Computed values

amorphous HfO$_2$ bearing 6.7 OH per nm², with adsorbed HCl, coverage 0.84 per nm², reacted: split into Cl (on Hf) and H (on O), 1 Cl-H bond opened by HSE06-D3//r2SCAN+rVV10 (remark: not checked against measurements; one small patch, and a learned potential made the glass; other products may be lower) => adsorption energy of the reacted state relative to the gas-phase molecule (negative if exothermic) -1.58 eV
model SiOCH: methylated a-SiO$_2$, 2.8 Si-CH$_3$ nm⁻², 1.4 OH nm⁻², reaction O-H* + HBpin → O-B(pin)* + H2 (HBpin = pinacolborane), cell footprint 1.45 nm² by rev-vdW-DF2//r2SCAN+rVV10 (remark: r2SCAN+rVV10 missed its lab check on barriers; one patch of a glass that a learned potential made; the slab may have a lower form) => barrier height measured from the adsorbed state 1.68 eV, apparent barrier (transition state vs. separated reactants) 0.97 eV